DFT results

Task: estimate the r2SCAN+SOC result for the (0 1 0) Sn6AsTe3S2 surface (C2/m) (19.1-Å-thick slab).
Answer: density of states N(E) averaged over approximately EF ± 0.2 eV 0.300 states/eV per atom

Q: What does HSE06 give for the (0001) In2Te surface (P-3m1) (5.5-Å-thick slab)?
A: The theoretical bandgap is 1.19 eV.

Task: estimate the LDA result for a neutral Zn vacancy in Fr2ZnTe2 (C2/c) (30-atom cell).
Answer: theoretical width of the largest electronic gap close to EF 1.250 eV and theoretical energy gap between occupied and unoccupied states 0.029 eV

Q: What does AK13 give for ZnCdGe2N4 (Pc)?
A: The theoretical bandgap is 2.25 eV.

Q: What does MS-B86bl give for neutral V_Co in Nb3Co (Pm-3n) (supercell size: 32 atoms)?
A: The density of states N(E) averaged over approximately EF ± 0.4 eV is 1.056 states/eV per atom.

Q: What does optPBE-vdW give for Ni3AgC (Pm-3m)?
A: The theoretical bandgap is 0.00 eV.

Q: What does HISS give for a sheet of NiV2F12 (P-1) (1 layer) (remark: doubtful)?
A: The average electron effective mass is 8.50 m_e.

Task: estimate the HSE06 result for Cl substituting for O (site 3 of 4) in Na2Ca2C3O9 (Amm2) (11.1% Cl).
Answer: lattice constant a 5.051 Å, lattice parameter b 12.82 Å, c-axis length 7.724 Å, avg. dopant–NN distance 2.705 Å and relative variation of the volume per atom 22.43 %